{"compound": "planar-constrained hexagonal h-GaN with 25% of the cations replaced by Zn and 25% by Ti", "system": "σ = 0, single SQS configuration, Ga24Zn12Ti12N48", "method": "DFT-PBEsol", "remark": "not checked against measurements", "cell parameter a [Å]": 3.370, "unit-cell parameter c [Å]": 4.555}
{"compound": "planar-constrained hexagonal h-GaN with 4.17% of the cations replaced by Zn and 4.17% by Ti", "system": "σ = 0, single SQS configuration, Ga44Zn2Ti2N48", "method": "DFT (LDA)", "remark": "not checked against measurements", "cell parameter a [Å]": 3.286, "unit-cell parameter c [Å]": 4.660}
{"compound": "zinc blende ZnO with Sr on 8.33% of the cation sites", "system": "stress-free, one quasi-random Zn44Sr4O48 cell", "method": "r²SCAN+rVV10", "remark": "not checked against measurements", "cell parameter a [Å]": 4.606}
{"compound": "Be/Ge co-substituted wurtzite GaN with cation-site fractions of 8.33% Be and 8.33% Ge", "system": "σ = 0, single SQS configuration, Ga40Be4Ge4N48", "method": "DFT-PBEsol", "remark": "not checked against measurements", "cell parameter a [Å]": 3.151, "unit-cell parameter c [Å]": 5.134}
{"compound": "germanium-doped ZrO2 in the polar Pca2_1 phase, Ge on 6.25% of cation sites", "system": "film orientation (111), +1% biaxial strain, Zr30Ge2O64 simulation cell, one quasi-random structure", "method": "r²SCAN+rVV10", "remark": "not checked against measurements", "cell parameter a [Å]": 5.328, "b-axis lattice parameter [Å]": 5.051, "unit-cell parameter c [Å]": 5.075}
{"compound": "polar orthorhombic (Pca21) ZrO2 with Y on 6.25% of the cation sites and Nb on 6.25% of the cation sites", "system": "(001) film at +2% biaxial strain, one quasi-random Zr28Y2Nb2O64 cell", "method": "DFT-r2SCAN", "remark": "not checked against measurements", "cell parameter a [Å]": 5.398, "b-axis lattice parameter [Å]": 5.182, "unit-cell parameter c [Å]": 5.056}
{"compound": "Mg/Ge co-substituted wurtzite AlN with cation-site fractions of 16.7% Mg and 16.7% Ge", "system": "σ = 0, single SQS configuration, Al32Mg8Ge8N48", "method": "DFT-r2SCAN", "remark": "not checked against measurements", "cell parameter a [Å]": 3.151, "unit-cell parameter c [Å]": 5.055}
{"compound": "wurtzite-type Al0.67Sc0.33N with boron substituted on 8.33% of the cation sites", "system": "film orientation (0001), +3% biaxial strain, Al28Sc16B4N48 simulation cell, one quasi-random structure", "method": "DFT-PBEsol", "remark": "not checked against measurements", "cell parameter a [Å]": 3.350, "unit-cell parameter c [Å]": 4.653}